Simulation summary

| Crystal | Symmetry | System | Functional | Remark | Result |
|---|---|---|---|---|---|
| CuAu-I ordered In0.5Ga0.5As | - | substitutional Ir impurity at the Ga site, total spin moment of 1 μB in the +1 charge state and 2 μB in the 0 charge state | HSE06 + one-dimensional multiphonon theory | the spin is unsure; other routes probably dominate; such values missed their lab check badly, and real capture can be far faster | direct multiphonon electron capture cross-section at 300 K, charge state +1 2.7e-21 cm²; direct multiphonon electron capture cross-section at 150 K, charge state +1 4.5e-21 cm²; direct multiphonon electron capture cross-section at 450 K, charge state +1 1.8e-21 cm²; direct multiphonon rate coefficient for electron capture at T = 300 K into the defect with initial charge q = +1 1.6e-13 cm³/s; local Arrhenius activation energy of the electron-capture cross-section σ_n at about 300 K, trap charge +1 before capture -0.02 eV |
| corundum (aluminum oxide) | - | substitutional P impurity at the O site, μ_tot(q = +2) = 1 μB, μ_tot(q = +1) = 0 μB, q = +1 in a metastable atomic configuration | HISS + one-dimensional multiphonon theory with HSE06 coupling | one charge is never the lowest (negative U); from an extrapolated curve; depends on where the coupling is taken; such values missed their lab check badly, and real capture can be far faster | direct NMP hole capture cross section, 300 K, charge state +1 1.7e-24 cm² |
| wurtzite gallium nitride | P6_3mc | substitutional Ag impurity at the Ga site, μ_tot(q = -1) = 1 μB, μ_tot(q = -2) = 0 μB, q = -1 in a metastable atomic configuration | r2SCAN + one-dimensional multiphonon theory with HSE06 coupling | the carrier changes its orbital on the way; other routes probably dominate; depends on where the coupling is taken; such values missed their lab check badly, and real capture can be far faster | direct multiphonon electron capture cross-section at 300 K, charge state -1 1.8e-22 cm² |
| beta-silicon nitride | P6_3/m | C interstitial, total spin moment of 2 μB in the 0 charge state and 1 μB in the -1 charge state | HSE06 + one-dimensional multiphonon theory | from an extrapolated curve; other routes probably dominate; near or past the s-wave limit, so it only shows fast capture; such values missed their lab check badly, and real capture can be far faster | direct NMP hole capture cross section, 300 K, charge state -1 1.2e-15 cm²; direct NMP hole capture cross section, 150 K, charge state -1 1.8e-15 cm²; direct NMP hole capture cross section, 450 K, charge state -1 1.2e-15 cm²; C_p (300 K, direct multiphonon capture, defect charge q = -1 before capture) 1.4e-08 cm³/s; E_a(σ_p) near 300 K, q = -1 before capture -0.01 eV |
| InGaZnO4 (IGZO) | P2/m | substitutional Re impurity at the Ga site, ordered cations, spin moment of 2 μB in the +2 charge state and 3 μB in the +1 charge state | DD-r2SCAN + one-dimensional multiphonon theory with HSE06 coupling | from an extrapolated curve; other routes probably dominate; such values missed their lab check badly, and real capture can be far faster | direct multiphonon electron capture cross-section at 300 K, charge state +2 8.1e-14 cm² |
| beta-gallium(III) oxide | - | substitutional Li impurity at the Ga site, Ga site, CN = 4 (O), d_avg = 1.84 Å, M = 2 μB (q = 0), 1 μB (q = -1) | DD-r2SCAN + one-dimensional multiphonon theory with HSE06 coupling | the host also self-traps holes; from an extrapolated curve; near or past the s-wave limit, so it only shows fast capture; such values missed their lab check badly, and real capture can be far faster | direct NMP hole capture cross section, 300 K, charge state -1 1.4e-15 cm² |
| monoclinic hafnia | P2_1/c | substitutional As impurity at the Hf site, total spin moment of 1 μB in the -2 charge state and 0 μB in the -3 charge state | HSE06 + one-dimensional multiphonon theory | one charge is never the lowest (negative U); the same atoms are lower as another defect; such values missed their lab check badly, and real capture can be far faster | direct multiphonon electron capture cross-section at 300 K, charge state -2 2.7e-19 cm²; direct multiphonon electron capture cross-section at 150 K, charge state -2 4.8e-21 cm²; direct multiphonon electron capture cross-section at 450 K, charge state -2 1.8e-18 cm²; direct multiphonon rate coefficient for electron capture at T = 300 K into the defect with initial charge q = -2 2.6e-12 cm³/s; local Arrhenius activation energy of the electron-capture cross-section σ_n at about 300 K, trap charge -2 before capture 0.13 eV |
| zinc blende Si0.5Ge0.5 | - | substitutional Mn impurity at the Si site, ordered-alloy cell, N↑ − N↓ equivalent to 2 μB with defect charge +1 and 3 μB with defect charge 0 | HISS + one-dimensional multiphonon theory with HSE06 coupling | may be a broken-symmetry spin state; from an extrapolated curve; such values missed their lab check badly, and real capture can be far faster | direct NMP hole capture cross section, 300 K, charge state 0 2.5e-15 cm² |